First-principles data

- rhombohedral CsBrF6 in R-3, No. 148: r2SCAN meta-GGA elastic constant (C15) -0.6 GPa
- orthorhombic PtNa2O2 in Immm, No. 71: r2SCAN meta-GGA elastic constant (C44) 10.7 GPa, elastic constant (C55) 39.2 GPa, elastic constant (C66) 15.9 GPa
- tetragonal Hg2Na3 in P42/mnm, No. 136: r2SCAN meta-GGA elastic constant (C11) 25.5 GPa, elastic constant (C12) 15.9 GPa, elastic constant (C13) 13.1 GPa, elastic constant (C33) 33.6 GPa, elastic constant (C44) 9.0 GPa, elastic constant (C66) 13.9 GPa
- rhombohedral Al8La3Ca in R3m, No. 160: r2SCAN meta-GGA elastic constant (C11) 128 GPa, elastic constant (C12) 35.8 GPa, elastic constant (C13) 37.3 GPa, elastic constant (C33) 129 GPa, elastic constant (C44) 47.9 GPa, elastic constant (C14) 4.2 GPa
- triclinic ScPSe2S2 in P-1, No. 2: r²SCAN+rVV10 elastic constant (C24) -2.2 GPa, elastic constant (C25) 0.6 GPa, elastic constant (C26) 2.6 GPa, elastic constant (C34) 1.9 GPa, elastic constant (C35) 0.4 GPa, elastic constant (C36) 2.0 GPa
- monoclinic Al9Ni3Sc2 in C2/c, No. 15: r2SCAN meta-GGA elastic constant (C46) 5.3 GPa
- tetragonal ZnNi9Fe2 in P4/mmm, No. 123: r2SCAN meta-GGA elastic constant (C11) 283 GPa, elastic constant (C12) 162 GPa, elastic constant (C13) 166 GPa, elastic constant (C33) 280 GPa, elastic constant (C44) 142 GPa, elastic constant (C66) 143 GPa
- Ni6AlB2 in Immm: r2SCAN meta-GGA elastic constant (C11) 342 GPa, elastic constant (C12) 173 GPa, elastic constant (C13) 160 GPa, elastic constant (C22) 332 GPa, elastic constant (C23) 159 GPa, elastic constant (C33) 363 GPa